RPBE ΔSCF on r2SCAN+rVV10 geometries predicts that a surface Mo atom (bonded to H and 10 Mo, and to C of the adsorbate; level with the adsorbate-free surface's top heavy atom; one of 2 alike) beside reacted SiMe3F (split into C2H6FSi (on Mo) and CH3 (on Mo)) on clean (110) surface of molybdenum (coverage 0.89 per nm²) (remark: its lab check passed, but had no case like this; other products may be lower) has an E$_B$(Mo 3d5/2) (E$_F$ = 0, calibrated to one experimental line) of 227.73 eV and a Mo 3d5/2 core-level shift with respect to the substrate line of -0.16 eV.